{"formula": "H-passivated Si(100)-2×1 surface made up of H–Si–Si–H dimers", "case": "band of the antisymmetric Ir-O stretch of O bonded to C and Ir (mixed with the C-C stretch of CH3 bonded to C; one mode per cell) at the reacting site after the step Si-H* + Ir(acac)3 → Si-Ir(acac)2* + Hacac, cell area 1.2 nm²", "xc": "r2SCAN+rVV10", "remark": "the product may have lower forms", "ω_harm [cm⁻¹]": 469, "harmonic wavenumber after deuteration (H → D) [cm⁻¹]": 445}
{"formula": "hydroxylated (101) face of α-cristobalite SiO2 with 4.9 OH nm⁻² present as single silanols", "case": "band of the O-H stretch of OH bonded to Hf and Si (one mode per cell) at the reacting site after the step O-HfCl3* + MeNH2 → O-HfCl2(NHMe)* + HCl (earlier: HfCl4 binds at O-H and loses Cl as HCl), cell area 1.6 nm²", "xc": "GGA-PBEsol", "remark": "such values missed their lab check in r2SCAN+rVV10; another conformer than in r2SCAN+rVV10; the product may have lower forms", "ω_harm [cm⁻¹]": 3513}